Task: estimate the r2SCAN+rVV10 result for a single tungsten adatom on Ru(0001) whose surface layer is a quarter Pt (remark: the added element's arrangement is assumed).
Answer: shortest adatom–Ru bond length at the saddle point of the hop with the lowest activation energy 2.18 Å, height above the topmost atom of the clean surface at the saddle point of the lowest-barrier hop 1.65 Å, Bader partial charge at the lowest-barrier hop's transition state 0.61 e and magnitude of the Hirshfeld atomic spin population N↑ − N↓ of the adatom at the easiest hop's saddle point 0.00 μB